Calculated properties

Calculations on Sr2Au2Al [C2/c] with r2SCAN yield a V_zz(Sr) of 5.07 ×10²¹ V/m², an EFG asymmetry parameter η at the Sr site of 0.77, an unsigned quadrupole coupling constant (QCC) of Sr of 37.4 MHz, a highest Sr NQR frequency of 5.92 MHz, a V_zz(Al) of -0.90 ×10²¹ V/m² and an EFG asymmetry parameter η at the Al site of 0.16.
Calculations on Sr2Ca2In2N [I41/amd] with r2SCAN yield a formation enthalpy of -0.70 eV/atom.
Calculations on CaLaPd2Cu2 [P-3m1] with r2SCAN yield a calculated band gap of 0.00 eV.
With r2SCAN, we obtain for TiFe4Si2 [P42/mnm] a lightness (L*) of 81, a CIELAB a* (+ red, − green) of 0.00, a b* coordinate in CIELAB colour space of 3 and a C*_ab of 3.
Calculations on Y2Fe2CP2 [C2/m] with r2SCAN yield an average volume per atom of 15.3 Å^3/atom.
With r2SCAN, we obtain for MnTa2Te4 [C2/m] an average Bader volume of Mn of 13.8 Å³, an average Bader volume of Ta of 16.4 Å³ and an average Bader volume of Te of 31.8 Å³.
With r2SCAN+rVV10, we obtain for InSb3F18 [P-3c1] a hole effective mass m_h* in the (001) plane of 14 m_e and an effective mass of holes in the c direction of 25 m_e.
Calculations on Sr5Sn2As6 [Pbam] with r2SCAN+rVV10 yield a G of 26.7 GPa, a Young's modulus of 66.9 GPa, a Poisson's ratio ν of 0.25, a density of 5.00 g/cm^3, an inverse volume compressibility of 45.0 GPa and a universal elastic anisotropy (A_U) of 0.32.
Calculations on Hf2ZrTiN4 [P2/m] with r2SCAN yield a Hf–N nearest-neighbor distance of 2.22 Å, a Ti–N nearest-neighbor distance of 2.23 Å and a Zr–N nearest-neighbor distance of 2.26 Å.
Calculations on Nb2Ni12P7 [P-6] with r2SCAN yield a mean ε2 over 800–2500 nm (interband only, no Drude term) of 43.
Calculations on GdYC2I2 [Cm] with r2SCAN+rVV10 yield a formation enthalpy of -1.05 eV/atom.
With r2SCAN+rVV10, we obtain for Cs2SnSe3 [C2/m] an elastic tensor component C46 of -0.5 GPa.